Calculated properties

With DFT (LDA), we obtain for KTlS (100) in P21/m (slab thickness = 16.7 Å) a valence band maximum below the vacuum level of 3.64 eV.
With rVV10, we obtain for a sheet of WMoSeTe3 in Pmn21 (1 layer) (remark: doubtful) a valence band maximum below the vacuum level of 5.13 eV.
Calculations on the (001) surface of V2Se3 in P-1 (7.8 Å film) with DFT-HSE06 (remark: not the ground state; doubtful: this k-mesh is coarse for a metal) yield a valence band maximum below the vacuum level of 5.66 eV.
With optPBE-vdW, we obtain for TlFeBr3 (001) in Pnma (slab thickness = 7.5 Å) a valence band maximum below the vacuum level of 4.78 eV.
With DFT-r2SCAN, we obtain for neutral Hf on the Zr site in a sheet of ordered Hf0.6Zr0.4Se2 (30 atoms per supercell) a valence band maximum below the vacuum level of 5.80 eV.
Calculations on an atomically thin sheet of ordered GaSe0.5S0.5 with vdW-DF-cx yield a valence band maximum below the vacuum level of 6.05 eV.
With HSEsol, we obtain for a sheet of SrH2S2 in P-3m1 (1 layer) a valence band maximum below the vacuum level of 5.98 eV.
Calculations on a (010) film of Ag2PdF4 (about 9 Å thick (on the ordered crystal's own axes), with Br for the outermost F) with DFT (LDA) yield a valence band maximum below the vacuum level of 5.88 eV.
With DFT-PBEsol, we obtain for the (11-20) surface of CsLiTiF6 in P312 (10.6 Å film) a valence band maximum below the vacuum level of 6.81 eV.
Calculations on Cs2GeBr6 (110) in Fm-3m (slab thickness = 3.8 Å) with PBEsol+D3 yield a valence band maximum below the vacuum level of 6.00 eV.
Calculations on a substitutional O impurity at the S site in a sheet of BiSF (O doping level: 14.3%) with MS0 (remark: doubtful) yield a valence band maximum below the vacuum level of 7.17 eV.
With PBEsol+D3(BJ), we obtain for ordered Hg0.6Zn0.4Se0.4Te0.6 (010) in Cm (slab thickness = 8.7 Å) a valence band maximum below the vacuum level of 5.24 eV.
With HLE17, we obtain for Mg2TaN3 (110) in C2/c (slab thickness = 5.0 Å) a valence band maximum below the vacuum level of 5.39 eV.
With DFT-r2SCAN, we obtain for the (110) surface of SrGeF6 in Fm-3m (8.9 Å film) a valence band maximum below the vacuum level of 8.13 eV.
Calculations on Cd2HgSSe2 (010) in Cmc21 (slab thickness = 7.4 Å) with DFT-PBEsol yield a valence band maximum below the vacuum level of 5.64 eV.
With DFT-r2SCAN, we obtain for Cd2HgS3 (100) in Cmc21 (slab thickness = 12.4 Å) a valence band maximum below the vacuum level of 6.09 eV.